| Crystal | Space group | System | Method | Remark | Result | expt. |
|---|---|---|---|---|---|---|
| α-quartz SiO2(0001) surface | - | 9.2 Å film | MACE-MPA-0 (machine-learned potential) | - | specific surface energy 2.20 J m⁻² | SiO2 (quartz, P3121): mean surface energy = 0.78 J/m² (powder) |
| In2AlGaN4 | No. 6 | - | r²SCAN+rVV10 | doubtful: it includes the strain energy of another functional's geometry | mixing enthalpy with respect to Pm InGaN2 and Pm InAlN2 0.508 meV/atom | - |
| Si7Sb | No. 160 | close pair | r2SCAN meta-GGA | - | d_min(Sb–Sb) 2.787 angstrom | - |
| Al2NP | R3m | Ga substituting for Al (4-fold site), 1 in 26 | GGA-PBE | - | substitution energy E_sub 0.78 eV | - |
| Al2GeSiO7 | Cm | (010) surface, 11.8 Å film | rigid-ion Morse (force field) | - | specific surface energy 2.48 J m⁻² | - |
| Cd2SSe(100) surface | No. 129 | 10.0 Å film | PET-OMat-S (machine-learned potential) | - | specific surface energy 0.46 J m⁻² | - |
| Nb3W2Mo | No. 156 | - | GGA-PBE | - | a 4.564 angstrom; length of lattice vector c 5.604 angstrom; density ρ 12.19 g cm⁻³; mean nearest-neighbour distance 2.784 angstrom; minimum distance between any two atoms 2.780 angstrom | - |
| GaAlN2 | No. 166 | neutral N self-interstitial, 32-atom cell, from the pure elements | GGA-PBEsol | - | energy of formation 3.88 eV | - |
| lautite (CuAsS) | - | (001) surface, 8.2 Å film | r2SCAN meta-GGA | - | density of states within about 0.2 eV of the Fermi energy 0.542 states/eV per atom | - |
| Ta2NbC3 | I4/mmm | - | PW91 | - | density of states within about 0.2 eV of the Fermi energy 0.279 states/eV per atom | - |
| BeZn2SSe2(11-20) surface | No. 156 | 7.6 Å film | r2SCAN meta-GGA | - | computed lowest direct bandgap 3.038 eV | - |
| PtS2 | No. 164 | - | PBE+D3(BJ) | - | a 3.584 angstrom; length of lattice vector c 4.643 angstrom; density ρ 8.333 g cm⁻³; mean nearest-neighbour distance 2.396 angstrom; average layer-to-layer distance 4.643 angstrom | a = 3.537 Å (CdI2 type), density = 7.66 g/cm³ (hexagonal, powder) |